We ran r2SCAN meta-GGA on the (010) surface of Ca7Al4Ge6 [Cmmm] and found that its γ_surf is 0.54 J/m².